(0 0 1) HfPo surface [Fm-3m], film 8.9 angstroms in thickness; GAM; workfunction 3.45 eV
Sr2Au [I4/mcm], copper-on-gold substitution, 1 out of 8; BEEF-vdW (remark: doubtful: it includes the strain energy of another functional's geometry); substitution energy E_sub 1.51 eV